We ran r2SCAN meta-GGA on KCoF3 (P4/mmm) and found that its net spin moment is 0.00 μ_B/atom.